clean monoclinic HfO$_{2}$(001) surface, surface Hf atom (bonded to 6 O, and to F of the adsorbate; 1.0 Å below the adsorbate-free surface's top heavy atom) beside reacted SiF4 (split into F3Si (on Hf and O) and F (on Hf)), coverage = 0.95/nm2; PBEsol ΔSCF on r2SCAN+rVV10 geometries (remark: its lab check passed, but had no case like this; the surface is metastable, as it has a lower form; its calibration, in a metal, may not carry over; other products may be lower; less sure for a transition metal in a compound); core-level Hf 4f7/2 binding energy (from the vacuum level of the adsorbate-free surface, calibrated to one measured line) 21.76 eV